With DFT (PBEsol), we obtain for Nb4CN3 (space group Cmm2, no. 35) a density of states within about 0.4 eV of the Fermi level of 0.339 states/eV per atom.

Calculations on Ta3NbS8 (space group Pmm2) (-1% biaxial strain in the (010) plane) with optB88-vdW (remark: doubtful) yield a density of states within about 0.4 eV of the Fermi level of 0.623 states/eV per atom.

Calculations on WMo2N3 (space group P63/mmc) (-2.4% biaxial strain in the (0001) plane, other dimensions held) with DFT (PBEsol) yield a density of states within about 0.4 eV of the Fermi level of 0.438 states/eV per atom, an energy relative to the unstrained cell of 33.75 meV/atom and a mean in-plane stress, positive in tension of -23.69 GPa.

With r2SCAN meta-GGA, we obtain for CsLaBi2O7 (space group P4/mmm, no. 123) (cell parameters taken from CsLaNb2O7) (remark: doubtful) a density of states within about 0.4 eV of the Fermi level of 0.046 states/eV per atom.

Calculations on W3MoSe3Te5 (space group Pm, no. 6) ([010] axis strained uniaxially by +0.8%) with r2SCAN meta-GGA yield a density of states within about 0.4 eV of the Fermi level of 0.222 states/eV per atom.

As measured, CoFe (ordered CsCl type, Pm-3m) has an ordered moment of 3.05 μB (for Fe, approximate). With TPSS, we obtain for CoFe (space group C2/c, no. 15) a density of states within about 0.4 eV of the Fermi level of 0.652 states/eV per atom, a spin polarisation near the Fermi level of -53.28 % and a largest spin moment on one atom of 2.679 μB.

With DFT (PBEsol), we obtain for Mo2Ni3P (space group P63/mmc, no. 194) (-2.25% biaxial strain parallel to (10-10), zero out-of-plane strain) a density of states within about 0.4 eV of the Fermi level of 0.793 states/eV per atom, an energy relative to the unstrained cell of 27.69 meV/atom and a mean in-plane stress, positive in tension of -17.25 GPa.

With PW91, we obtain for Sn5Ge7 (space group P3, no. 143) a density of states within about 0.4 eV of the Fermi level of 0.104 states/eV per atom.

Calculations on Ru3NiSi8 (space group R-3m, no. 166) with DFT (PBEsol) yield a density of states within about 0.4 eV of the Fermi level of 0.419 states/eV per atom.

With PBE+D3(BJ), we obtain for Sn2SSe3 (space group P-3m1) (on the lattice of Mo2SSe3) a density of states within about 0.4 eV of the Fermi level of 0.555 states/eV per atom.

Calculations on Pb2Ge5Si5 (space group P3m1, no. 156) (under biaxial strain of +1.6% in the (0001) plane) with LAK yield a density of states within about 0.4 eV of the Fermi level of 0.048 states/eV per atom.

Calculations on Sn2S3Se (space group P-3m1) with r2SCAN+rVV10 yield a density of states within about 0.4 eV of the Fermi level of 0.148 states/eV per atom.

With DFT (PBEsol), we obtain for TiNb2N3 (space group P4/mmm) a density of states within about 0.4 eV of the Fermi level of 0.464 states/eV per atom.

With GFN1-xTB (tight binding), we obtain for NbW3S8 (space group P-6m2, no. 187) (under biaxial strain of -1.2% in the (0001) plane) (remark: doubtful: the average over energy may be far from the value at the Fermi level itself, and can even change the other way) a density of states within about 0.4 eV of the Fermi level of 0.266 states/eV per atom.

With PBE+rVV10L, we obtain for WV2ReS8 (space group P-6m2) a density of states within about 0.4 eV of the Fermi level of 0.500 states/eV per atom, a spin polarisation near the Fermi level of -5.32 % and a largest spin moment on one atom of 0.493 μB.

With DFT-LDA, we obtain for Hf2Zr5N7 (space group R-3m) (-1.5% biaxial strain in the (0001) plane) a density of states within about 0.4 eV of the Fermi level of 0.316 states/eV per atom.